1. ZrGeSi2O8 in I-4, +0.75% biaxial strain in the (001) plane: PBEsol out-of-plane strain normal to (001) -0.931 %
2. Mg2Cu5 in I4/mmm, -1.5% biaxial strain in the (001) plane: PBE out-of-plane strain normal to (001) 2.227 %
3. beta-Fe2PO5 in I4_1/amd, (001) biaxial strain, ε = +2%: PBEsol out-of-plane strain normal to (001) -2.308 %
4. MgSn5O6 in P4mm, (001) biaxial strain, ε = -0.8%: r2SCAN+D3(BJ) out-of-plane strain normal to (001) 0.729 %
5. SnRh2V in I4/mmm, (001) biaxial strain, ε = +1%: r²SCAN out-of-plane strain normal to (001) -1.080 %
6. Ba3SnS5 in I4/mcm, +2% biaxial strain in the (001) plane: PBEsol out-of-plane strain normal to (001) -1.827 %
7. Ruddlesden-Popper SnBa2O4, (001) biaxial strain, ε = -2.4%: PBE out-of-plane strain normal to (001) 1.802 %
8. ZrHfO4 in P-4m2, (001) biaxial strain, ε = -1.6%: PBE out-of-plane strain normal to (001) 0.751 %
9. Ni3Pt2CoSi6 in P4mm, (001) biaxial strain, ε = -0.5%: PBEsol out-of-plane strain normal to (001) 0.350 %
10. PbBr2 in P4_2/mnm, (001) biaxial strain, ε = -1%: PBEsol out-of-plane strain normal to (001) 1.321 %
11. InBP2 in P-4m2, +3% biaxial strain in the (001) plane: PBE out-of-plane strain normal to (001) -1.992 %
12. Al6WTi in P4/mmm, (001) biaxial strain, ε = -1.6%: PBE out-of-plane strain normal to (001) 0.653 %
13. Zr4CAs4 in I4/mmm, (001) biaxial strain, ε = -3.6%: PBEsol out-of-plane strain normal to (001) 4.726 %
14. Ti2PbSrO6 in I-42m, (001) biaxial strain, ε = +0.5%: PBEsol out-of-plane strain normal to (001) -0.387 %
15. Nb2PbSrO6 in P4/mmm, (001) biaxial strain, ε = +2%: PBE out-of-plane strain normal to (001) -1.274 %
16. ThGe2 in I41/amd, -1.5% biaxial strain in the (001) plane: r²SCAN out-of-plane strain normal to (001) 1.860 %
17. Sr3ZrTi2O9 in P4/mmm, -1.5% biaxial strain in the (001) plane: PBE out-of-plane strain normal to (001) 0.859 %
18. TiZrPb2O6 in I4mm, (001) biaxial strain, ε = -0.8%: PBEsol out-of-plane strain normal to (001) 1.225 %
19. ZnCuO2 in P-4m2, (001) biaxial strain, ε = +2%: LDA out-of-plane strain normal to (001) -3.610 %
20. argutite (GeO2), (001) biaxial strain, ε = +1%: PBEsol out-of-plane strain normal to (001) -0.611 %
21. theta-Ga2Cu, (001) biaxial strain, ε = +3%: LDA out-of-plane strain normal to (001) -1.982 %
22. Ba2TiSnO6 in P4/mmm, +0.8% biaxial strain in the (001) plane: r²SCAN out-of-plane strain normal to (001) -0.535 %
23. CdRbSb in P4/nmm, (001) biaxial strain, ε = -1.2%: r²SCAN out-of-plane strain normal to (001) 1.019 %
24. TiNbCo6 in P4/mmm, +1.5% biaxial strain in the (001) plane: r²SCAN out-of-plane strain normal to (001) -1.499 %